PbHfO3 [C2/m], (110) face, 7.5 Å film / HSE06 / mean nearest-neighbour (NN) spacing: 2.067 angstrom / geometric slab thickness excluding atomic radii: 6.468 angstrom / minimum interatomic distance: 1.961 angstrom
RaCoN3 [C2/m], (010) face, 8.9 Å film / r²SCAN / mean nearest-neighbour (NN) spacing: 1.708 angstrom / geometric slab thickness excluding atomic radii: 6.789 angstrom / minimum interatomic distance: 1.167 angstrom
LiNbO2 [R3m], (11-20) surface, 7.2 Å film / HSE06 / mean nearest-neighbour (NN) spacing: 1.980 angstrom / geometric slab thickness excluding atomic radii: 5.689 angstrom / minimum interatomic distance: 1.892 angstrom
RuRh8, (100) film, about 8 Å thick ({110} on the underlying cubic axes), with Ni for the outermost Rh / PBEsol / mean nearest-neighbour (NN) spacing: 2.469 angstrom / geometric thickness (center to center of the outermost atoms): 6.201 angstrom / nearest-neighbour distance from a substitution site to the rest of the slab: 2.425 angstrom
Au4Cu5Zn, film, in (100) orientation,, about 13 Å thick (on the ordered crystal's own axes), with Ag for the outermost Au / PBEsol / mean nearest-neighbour (NN) spacing: 2.577 angstrom / geometric thickness (center to center of the outermost atoms): 12.12 angstrom / nearest-neighbour distance from a substitution site to the rest of the slab: 2.594 angstrom
SrCuBi [P-6m2], (11-20) face, 4.5 Å film / r²SCAN / mean nearest-neighbour (NN) spacing: 2.725 angstrom / geometric slab thickness excluding atomic radii: 2.654 angstrom / minimum interatomic distance: 2.547 angstrom
NaBaAgSnSe4 [I-4], (100) face, 3.7 Å film / HSE06 / mean nearest-neighbour (NN) spacing: 2.638 angstrom / geometric slab thickness excluding atomic radii: 2.885 angstrom / minimum interatomic distance: 2.492 angstrom
La2ScInO6 [P21/c], (010) face, 8.5 Å film / PBEsol / mean nearest-neighbour (NN) spacing: 2.134 angstrom / geometric slab thickness excluding atomic radii: 7.385 angstrom / minimum interatomic distance: 1.970 angstrom
Ti4NiGaN2 [P-6m2], (11-20) surface, 5.9 Å film / r²SCAN / mean nearest-neighbour (NN) spacing: 2.118 angstrom / geometric slab thickness excluding atomic radii: 4.406 angstrom / minimum interatomic distance: 1.928 angstrom
Ti3C2N [Immm], (010) face, 8.5 Å film / r²SCAN / mean nearest-neighbour (NN) spacing: 2.084 angstrom / geometric slab thickness excluding atomic radii: 6.499 angstrom / minimum interatomic distance: 2.008 angstrom
ZrNiAl-type LaPdSn, (10-10) face, 6.6 Å film / r²SCAN / mean nearest-neighbour (NN) spacing: 2.892 angstrom / geometric slab thickness excluding atomic radii: 5.221 angstrom / minimum interatomic distance: 2.772 angstrom
SrZn2Al2 [I4/mmm], (100) surface, 4.2 Å film / r²SCAN / mean nearest-neighbour (NN) spacing: 2.634 angstrom / geometric slab thickness excluding atomic radii: 2.090 angstrom / minimum interatomic distance: 2.441 angstrom
CaPd2GeSi [I4mm], (100) surface, 8.4 Å film / r²SCAN / mean nearest-neighbour (NN) spacing: 2.524 angstrom / geometric slab thickness excluding atomic radii: 6.775 angstrom / minimum interatomic distance: 2.359 angstrom
CdGaAsS [R3m], (11-20) face, 12.1 Å film / HSE06 / mean nearest-neighbour (NN) spacing: 2.400 angstrom / geometric slab thickness excluding atomic radii: 10.60 angstrom / minimum interatomic distance: 2.259 angstrom
Ca2ScBiO6 [P21/c], (010) face, 8.6 Å film / HSE06 / mean nearest-neighbour (NN) spacing: 2.070 angstrom / geometric slab thickness excluding atomic radii: 7.677 angstrom / minimum interatomic distance: 1.888 angstrom
Te2Se [P63mc], sheet, 2 layers / r2SCAN+D3(BJ) / mean nearest-neighbour (NN) spacing: 2.892 angstrom / geometric thickness (center to center of the outermost atoms): 9.844 angstrom / mean interlayer distance: 6.383 angstrom